Simulation summary

We ran r2SCAN on LiPd2Cu2 [I4/mmm] and found that its ρ(300 K) is 3.3 μΩ·cm.

When CdZnTeS [R3m] is calculated with HSE06, the cell volume per atom is 27.2 Å³/atom.

When SbPo2Te2 [R-3m] (start: r²SCAN) is calculated with G₀W₀@r2SCAN, the G0W0 quasiparticle weight at the Fermi level (r2SCAN starting point) is 0.75, the G0W0/r2SCAN relative band narrowing at EF is 0.00 % and the G0W0 occupied bandwidth (r2SCAN starting point) is 5.90 eV.

When CsRbGeCl6 [F-43m] is calculated with r2SCAN+rVV10, the theoretical Eg is 2.43 eV.

We ran Boltzmann equation in PET-MAD, on a structure that the potential relaxed and DFT didn't on MgZn2O3 [I-4m2] (temperature: 300) and found that its orientationally averaged κph at room temperature from the BTE with MLIP force constants is 35.84 W/mK, its largest principal value of the lattice thermal conductivity tensor at room temperature (machine learning interatomic potential, phonon BTE) is 40.06 W/mK, its lattice thermal conductivity along the least conductive direction at room temperature (BTE, machine-learned potential) is 27.39 W/mK, its max/min LTC anisotropy at room temperature (MLIP-BTE) is 1.46, its isotopically pure mean κL at room temperature (MLIP, BTE) is 38.78 W/mK and its mean relative phonon linewidth at room temperature (BTE, machine-learning potential) is 0.83 %.

We ran r2SCAN on BaSrHgGe [P4/nmm] and found that its r2SCAN phonon thermal conductivity in the a direction at room temperature from Boltzmann transport theory is 0.68 W/mK, its lattice contribution to the thermal conductivity along b at room temperature (Boltzmann transport, r2SCAN meta-GGA) is 0.68 W/mK, its phonon thermal conductivity along the c axis at room temperature from r2SCAN Boltzmann transport calculations is 0.55 W/mK, its κ-weighted median phonon MFP (r2SCAN, BTE, 300 K) is 4.1 nm, its direction-averaged phonon thermal conductivity of the isotopically pure crystal at room temperature from the Boltzmann transport equation with r2SCAN is 0.64 W/mK and its four-phonon contribution to the total scattering rate of heat-carrying phonons at room temperature (BTE, r2SCAN) is 14.4 %.

We ran r2SCAN on NaCaTi3NbV2Co6Sb8 [Pm] and found that its shear modulus μ is 53 GPa and its elastic modulus is 132 GPa.

When AgIn2 [Fm-3m] is calculated with r2SCAN, the magnetization M is 0.00 μB per atom.

We ran r2SCAN on cubic rubidium tantalate and found that its shear modulus μ is 138 GPa and its elastic modulus is 339 GPa.

When the (010) surface plane of ordered In0.75Ga0.25N [Pmn21] is calculated with r2SCAN+rVV10, the surface energy per unit area is 1.71 J/m^2.

When ordered Hf0.5Ti0.5N [P4/mmm] is calculated with the bands' velocities (r2SCAN, with PBEsol's spin-orbit correction), the r²SCAN intraband plasma frequency with spin-orbit coupling correction, if any is 7.85 eV.

When Sn2GeTa4O13 [P1] is calculated with PBEsol, the shear modulus μ is 66 GPa and the elastic modulus is 165 GPa.

We ran the Boltzmann equation for a metal (on r2SCAN's electron-phonon coupling, with PBEsol's spin-orbit correction) on Hf2SnN MAX phase [P63/mmc] (spin-orbit: if heavy) and found that its phonon-limited electrical resistivity at room temperature (r2SCAN, including any spin-orbit correction) is 18.62 μΩ·cm, its lowest principal resistivity ρ_min at room temperature (phonon scattering only) is 14.26 μΩ·cm, its ratio of the largest to the smallest principal resistivity is 3.36, its r2SCAN electron mean free path at room temperature, including any spin-orbit correction is 7.1 nm, its Drude relaxation time at room temperature (r2SCAN, with any spin-orbit correction) is 8.6 fs and its r2SCAN resistivity of a square wire of width 8 nm at room temperature, including any spin-orbit correction is 21.9 μΩ·cm.

When the (110) surface plane of Ba8Fe7GaSi4O28 [P1] is calculated with r2SCAN+U, the surface energy per unit area is 0.78 J/m^2.

We ran r2SCAN+rVV10 on Sc2TcNi [Fm-3m] and found that its cell volume per atom is 15.9 Å³/atom.

We ran HSE06 on CsSbTeSe3 [P-1] and found that its theoretical min. direct gap is 1.67 eV and its bandgap calculated with spin–orbit coupling (SOC) is 1.47 eV.